First-principles data

With DFT-PBEsol, we obtain for the (110) surface of ZrAg2In in Fm-3m (4.7 Å film) a density of states within about 0.2 eV of the Fermi level of 0.825 states/eV per atom.
With DFT-r2SCAN, we obtain for a film with its surfaces parallel to the (100) planes of intermetallic Mg₂Ag₂In (thickness ≈ 8 Å, indices referred to the ordered cell, Cu substituted for the outermost Ag) (remark: doubtful) a density of states within about 0.2 eV of the Fermi level of 0.356 states/eV per atom.
Calculations on intermetallic Ca₅Ag₄Zn(110) in P4/mmm, tetragonal (10.3 Å thick) with DFT-r2SCAN yield a density of states within about 0.2 eV of the Fermi level of 0.752 states/eV per atom.
With DFT-r2SCAN, we obtain for a film with its surfaces parallel to the (100) planes of TaGeSb (thickness ≈ 7 Å, indices referred to the ordered cell, V substituted for the outermost Ta) a density of states within about 0.2 eV of the Fermi level of 0.334 states/eV per atom, a spin polarisation near the Fermi level of -45.17 % and a largest spin moment on one atom of 1.970 μB.
With DFT-r2SCAN, we obtain for the (101) surface of Ta4FeRh in P4/mcc (5.9 Å film) a density of states within about 0.2 eV of the Fermi level of 0.991 states/eV per atom.
Calculations on the (010) surface of Sc3Rh in Pnma (8.4 Å film) with vdW-DF2 yield a density of states within about 0.2 eV of the Fermi level of 1.444 states/eV per atom.
With DFT-HSE06, we obtain for AlGeTe3 in Cmc21 a density of states within about 0.2 eV of the Fermi level of 0.346 states/eV per atom.
Calculations on intermetallic Pd₅Ag₂(100) in C2/c, monoclinic (12.3 Å thick) with DFT-r2SCAN yield a density of states within about 0.2 eV of the Fermi level of 1.384 states/eV per atom.
With DFT (LDA), we obtain for intermetallic CaMgCu(010) in P2₁/c, monoclinic (8.5 Å thick) a density of states within about 0.2 eV of the Fermi level of 0.604 states/eV per atom.
With DFT-r2SCAN, we obtain for a (110) film of Fe4CoAl (about 8 Å thick, with In for the outermost Al) a density of states within about 0.2 eV of the Fermi level of 0.559 states/eV per atom, a spin polarisation near the Fermi level of -36.04 % and a largest spin moment on one atom of 2.983 μB.
With DFT-HSE06, we obtain for intermetallic NiCu₃(112̄0) in P6̄m2, hexagonal (7.5 Å thick) (remark: doubtful: the cells may be in different spin or electronic states, so their differences needn't come from the stated change) a density of states within about 0.2 eV of the Fermi level of 0.267 states/eV per atom, a spin polarisation near the Fermi level of -5.07 % and a largest spin moment on one atom of 1.044 μB.
With DFT-HSE06, we obtain for the (100) facet of HfNiSi₂ (hafnium nickel silicide) in P4/nmm, tetragonal (7.3 Å thick) a density of states within about 0.2 eV of the Fermi level of 0.383 states/eV per atom.
With r2SCAN+D3(BJ)-ATM, we obtain for intermetallic Sr₂AgAl in P2₁/m, monoclinic a density of states within about 0.2 eV of the Fermi level of 0.614 states/eV per atom.
Calculations on intermetallic ScTi₃(001) in Pmmn, orthorhombic (5.2 Å thick) with DFT (LDA) yield a density of states within about 0.2 eV of the Fermi level of 2.217 states/eV per atom.
With DFT-PBEsol, we obtain for intermetallic Y₂Cu₂Ga(110) in Cmmm, orthorhombic (11.6 Å thick) a density of states within about 0.2 eV of the Fermi level of 0.712 states/eV per atom.
With DFT-PBEsol, we obtain for the (110) surface of La5Se4S in I4/mmm (9.0 Å film) (remark: doubtful) a density of states within about 0.2 eV of the Fermi level of 0.438 states/eV per atom.
Calculations on the (010) facet of ZrMoGe (zirconium molybdenum germanide) in Pnma, orthorhombic (7.1 Å thick) with DFT-PBEsol yield a density of states within about 0.2 eV of the Fermi level of 0.611 states/eV per atom.
Calculations on the (110) facet of Ba₂LuWO₆ (barium lutetium tungsten oxide) in Fm3̄m, cubic (8.8 Å thick) with N12 yield a density of states within about 0.2 eV of the Fermi level of 0.447 states/eV per atom.
With DFT-HSE06, we obtain for the (100) facet of Rh₂Si (rhodium silicide) in Pnma, orthorhombic (8.0 Å thick) a density of states within about 0.2 eV of the Fermi level of 0.438 states/eV per atom.
Calculations on the (110) surface of Ti4Ru5Sn in P4/mmm (6.5 Å film) with DFT-r2SCAN yield a density of states within about 0.2 eV of the Fermi level of 0.696 states/eV per atom.
With DFT-HSE06, we obtain for a film with its surfaces parallel to the (101̄0) planes of intermetallic Sc₃RhNi₂Sn₃ (thickness ≈ 13 Å, indices referred to the ordered cell, Y substituted for the outermost Sc) a density of states within about 0.2 eV of the Fermi level of 0.448 states/eV per atom.
Calculations on the (001) surface of Pd6Au2Ag in C2/m (7.9 Å film) with HSE12s yield a density of states within about 0.2 eV of the Fermi level of 0.644 states/eV per atom.
With DFT-HSE06, we obtain for intermetallic FePt₂(101̄0) in P6̄2m, hexagonal (12.7 Å thick) a density of states within about 0.2 eV of the Fermi level of 0.402 states/eV per atom, a spin polarisation near the Fermi level of -44.14 % and a largest spin moment on one atom of 3.697 μB.
Calculations on Hf2Ni3Cu4 in C2/m with DFT-r2SCAN yield a density of states within about 0.2 eV of the Fermi level of 0.423 states/eV per atom.
Calculations on intermetallic Pt₈In(100) in I4/mmm, tetragonal (4.2 Å thick) with HSE12s yield a density of states within about 0.2 eV of the Fermi level of 0.943 states/eV per atom.
With DFT-PBEsol, we obtain for ScHfP₂ (scandium hafnium phosphide) in R3̄m, rhombohedral a density of states within about 0.2 eV of the Fermi level of 0.348 states/eV per atom and a mean Fermi velocity of 6.888 10⁵ m/s.
Calculations on Ba₂Fe₂OSe₂F₂(100) in I4/mmm, tetragonal (6.2 Å thick) with DFT-r2SCAN yield a density of states within about 0.2 eV of the Fermi level of 0.222 states/eV per atom, a spin polarisation near the Fermi level of -49.57 % and a largest spin moment on one atom of 3.655 μB.
With DFT-r2SCAN, we obtain for ZrPt7Si2 in I4/mmm a density of states within about 0.2 eV of the Fermi level of 0.209 states/eV per atom.
With N12, we obtain for the (100) surface of ScNb2B4 in Immm (7.8 Å film) a density of states within about 0.2 eV of the Fermi level of 0.484 states/eV per atom.
With TASK, we obtain for intermetallic RhPt₃(110) in P4/mmm, tetragonal (7.8 Å thick) (remark: doubtful) a density of states within about 0.2 eV of the Fermi level of 1.652 states/eV per atom.
Calculations on MgYPd in P-62m with DFT-HSE06 yield a density of states within about 0.2 eV of the Fermi level of 0.656 states/eV per atom.
Calculations on the (112̄0) facet of La₃Bi₂S (lanthanum bismuth sulfide) in P3̄m1, trigonal (8.9 Å thick) with DFT-PBEsol yield a density of states within about 0.2 eV of the Fermi level of 0.398 states/eV per atom.